DFT results

r2SCAN+rVV10 gives SrBiCuSe$_{3}$ [P2$_{1}$/m] a √⟨u_a²⟩ of Sr at 298 K of 0.112 Å, a square root of the b-axis mean-square displacement of Sr at 298 K of 0.095 Å, a Sr c-axis RMS displacement at 298 K of 0.116 Å, a √⟨u_a²⟩ of Bi at 298 K of 0.108 Å, a square root of the b-axis mean-square displacement of Bi at 298 K of 0.098 Å and a Bi c-axis RMS displacement at 298 K of 0.117 Å.
r2SCAN+U gives La$_{3}$MoO$_{6}$ [R$\bar{3}$] an average phonon frequency of the La atoms of 142 1/cm, an average phonon frequency of the Mo atoms of 210 1/cm and an average phonon frequency of the O atoms of 354 1/cm.
HSE06 with spin–orbit coupling gives GaSe$_{2}$ [P1] an intrinsic carrier concentration n$_{i}$ at T = 900 K of 7.3e+15 cm⁻³.
HSE06 with spin–orbit coupling predicts that holes in MgB$_{9}$N [R$\bar{3}$m] has a S at carrier concentration 1e+18 cm⁻³ and T = 300 K of 534 μV/K, a S at carrier concentration 1e+19 cm⁻³ and T = 300 K of 340 μV/K, a S at carrier concentration 1e+20 cm⁻³ and T = 300 K of 173 μV/K and a S at carrier concentration 1e+21 cm⁻³ and T = 300 K of 57 μV/K.